Simulation summary

Rb2Pt3Se2S2 (No. 42), (1,1) superlattice
functional: PET-OMat-S (machine-learned potential)
arithmetic mean of the Voigt and Reuss shear moduli: 4.32 GPa
E_Hill: 12.06 GPa
highest phonon frequency at q = 0 for the cell used in the calculation: 328.6 cm^-1
Poisson's ratio (Voigt–Reuss–Hill average): 0.395
polycrystalline P-wave velocity: 1.958 km s⁻¹
isotropic aggregate VS: 0.816 km s⁻¹